Simulation summary

Within HSE06 ΔSCF on r2SCAN geometries, an aluminum–lanthanum defect pair ($\mathrm{Al_{Zr}}$–$\mathrm{La_{Zr}}$) in ordered Hf$_{0.5}$Zr$_{0.5}$O$_{2}$ (space group Pc) (polar orthorhombic phase, Hf and Zr in alternate (001) planes, charge -2, atom: O with 1 Al at 1.85 Å, 1 Hf at 2.03 Å and 1 La at 2.30 Å, 1.8 Å from the defect) (remark: such values missed their lab check) is found to have an O 1s core-level shift relative to the same site in the perfect crystal of -0.58 eV and a ΔE$_{B}$(O 1s) relative to the perfect-crystal O site average of -0.82 eV. Within HSE06 ΔSCF, an added O atom (bonded to 1 Ga at 1.88 Å and 2 In at 2.15 to 2.16 Å; 6.4 Å into the amorphous InGaZnO4 from the interface) at interstitial O (charge -2; 6.4 Å into the amorphous InGaZnO4 from the interface) in a stack of amorphous InGaZnO$_{4}$ with an amorphous Al$_{2}$O$_{3}$ overlayer (remark: atoms' shifts narrowly missed their lab check; one small model of the interface; includes a wider rearrangement of the stack) is found to have an O 1s CLS vs. mean BE inside defect-free a-InGaZnO$_{4}$ of -1.33 eV. Within HSE06 ΔSCF on r2SCAN+rVV10 geometries, an O atom (bonded to C and Si of the surface) of reacted atomic O (turned into CH3O (with CH3 from the slab, on Si)) on a-SiO$_{2}$ capped with 2.1 trimethylsiloxy and 2.1 OH groups per nm² (adsorbate coverage of 0.69 per nm²) (remark: not checked against measurements; one small patch, and a learned potential made the glass; the surface is metastable, as it has a lower form; other products may be lower) is found to have a ΔBE(O 1s) vs. gas-phase H$_{2}$O (reference O bonded to 2 H) of -2.97 eV. Within HSE06 ΔSCF, an O atom (bonded to 2 Si at 1.61 to 1.62 Å with an angle of 153°; 2.5 Å from the defect's centre; 4.9 Å into the amorphous SiO2 from the other interface) at an O vacancy (charge 0; 5.5 Å into the amorphous SiO2 from the interface) in a stack of SiO$_{2}$/Si(110) (remark: atoms' shifts narrowly missed their lab check; one small model of the interface) is found to have an O 1s CLS vs. mean BE inside defect-free a-SiO$_{2}$ of -0.10 eV. An O atom (bonded to 3 Al at 1.77 to 1.83 Å; 3.6 Å from the defect's centre; 1.0 Å into the amorphous Al2O3 from the interface) at interstitial H (charge -1; 1.1 Å into the amorphous Al2O3 from the interface) in a stack of amorphous Al$_{2}$O$_{3}$ on ($\bar{2}$01) β-Ga$_{2}$O$_{3}$ was studied in r2SCAN ΔSCF on HSE06 geometries (remark: atoms' shifts narrowly missed their lab check; one small model of the interface; the glass has partly ordered; includes this model's interface dipole), where its O 1s core-level shift relative to the mean line in defect-free β-Ga$_{2}$O$_{3}$ equals -0.56 eV. Ca on Zr's site next to interstitial H in monoclinic ZrO2 (space group P21/c) (charge -1, atom: O with 1 H at 0.99 Å, 2 Zr at 2.11 to 2.25 Å and 1 Ca at 2.31 Å, 1.0 Å from the defect) was studied in PBEsol ΔSCF on r2SCAN geometries (remark: such values missed their lab check), where its O 1s core-level shift relative to the same site in the perfect crystal equals 1.25 eV and its ΔE$_{B}$(O 1s) relative to the perfect-crystal O site average equals 1.03 eV. An O atom (neighbours Zn at 1.94 Å (which has 4 O), Zn at 1.95 Å (4 O), Zn at 2.09 Å (5 O), In at 2.15 Å (5 O)) in non-crystalline In-Zn oxide of metal composition In:Zn = 1:5 (defect-free quenched configuration #4) was studied in LAK ΔSCF on r2SCAN geometries (remark: not checked against measurements; a learned potential made the glass), where its O 1s binding energy relative to the average for oxygen in the defect-free film equals -0.14 eV. An O atom (bonded to 2 Zr at 2.11 to 2.18 Å and 1 W at 2.11 Å; 1.8 Å from the defect's centre; 2.0 Å into the orthorhombic Hf0.5Zr0.5O2 from the electrode's outer plane that the polarization points towards) at an O vacancy (2.1 Å into the orthorhombic Hf0.5Zr0.5O2 from the electrode's outer plane that the polarization points towards) in a stack of W(001)/orthorhombic Hf$_{0.5}$Zr$_{0.5}$O$_{2}$/W(001) stack with 6.0 extra O atoms per nm² was studied in r2SCAN ΔSCF (remark: atoms' shifts narrowly missed their lab check; one small model of the interface; the stack has a lower, rebuilt form; the shift's zero is unsure by a few tenths of an eV), where its O 1s core-level shift from the average 3–5.5 Å-from-metal line of undefected orthorhombic Hf$_{0.5}$Zr$_{0.5}$O$_{2}$ equals -0.32 eV. Within HSE06 ΔSCF on r2SCAN geometries, an O atom (neighbours Ga at 1.84 Å (which has 4 O), Ga at 1.88 Å (3 O), In at 2.17 Å (6 O); 2.49 Å from the defect) at an O vacancy (charge 0; the missing O was bonded to 1 In and 2 Ga; nearest metals Ga at 1.5 Å, In at 1.6 Å, Ga at 2.6 Å, Ga at 3.3 Å and In at 3.4 Å) in amorphous In-Ga oxide (In:Ga = 1:1) (remark: not checked against measurements; a learned potential made the glass) is found to have an O 1s binding energy relative to the average for oxygen in the defect-free film of 0.03 eV. An O atom (in C4H10AlO; bonded to C and Al; accepting an H bond from O) of the adsorbed product of the step O-H* + AlMe2(OiPr) → O-AlMe(OiPr)* + CH4 on hydroxylated α-Al$_{2}$O$_{3}$(0001) surface with 15.3 bridging OH groups per nm² (adsorbate coverage of 0.73 per nm²) was studied in HSE06 ΔSCF on r2SCAN+rVV10 geometries (remark: not checked against measurements; the product may have lower forms), where its O 1s core-level shift (CLS) referenced to the O with bonded neighbors C and Al in the free Me2Al(OiPr) molecule equals -2.19 eV. An O atom (neighbours In at 2.10 Å (which has 5 O), In at 2.11 Å (5 O), In at 2.14 Å (5 O); 1.68 Å from the defect) at an O vacancy (charge +2; the missing O was bonded to 3 In and 1 Zn; nearest metals In at 2.2 Å, In at 2.3 Å, Zn at 2.7 Å, In at 2.7 Å and In at 3.4 Å) in non-crystalline In-Zn oxide of metal composition In:Zn = 5:1 was studied in LAK ΔSCF on r2SCAN geometries (remark: not checked against measurements; a learned potential made the glass; without the cell's charged background, about 0.2 eV higher per unit of positive charge), where its O 1s binding energy relative to the average for oxygen in the defect-free film equals 0.25 eV. Within r2SCAN ΔSCF, Sr on Hf's site next to interstitial Cu in monoclinic HfO2 (space group P21/c) (charge +1, atom: O with 1 Cu at 1.83 Å, 2 Hf at 2.07 to 2.25 Å and 1 Sr at 2.37 Å, 1.8 Å from the defect) (remark: such values missed their lab check) is found to have an O 1s core-level shift relative to the same site in the perfect crystal of 0.57 eV, a ΔE$_{B}$(O 1s) relative to the perfect-crystal O site average of 0.33 eV, an O 1s initial-state CLS vs. the equivalent site in defect-free bulk of 1.08 eV and a final-state contribution to the O 1s core-level shift relative to the same site in the perfect crystal of -0.51 eV.